Computed values

- bond scission of adsorbed C₂H₂ that gives CHC* and H* on molybdenum (321): harmonic transition-state theory on optB88-vdW//rev-vdW-DF2 (remark: the same calculation in rev-vdW-DF2 missed its lab check on barriers) log10 of the forward rate constant in s⁻¹ at 200 °C 6.4, log10 of the forward rate constant in s⁻¹ at 300 °C 7.7, log10 of the forward rate constant in s⁻¹ at 400 °C 8.6, log10 of the reverse rate constant in s⁻¹ at 300 °C, per site at unit coverages 4.0, log10 of the reactive sticking coefficient at 300 °C 0.0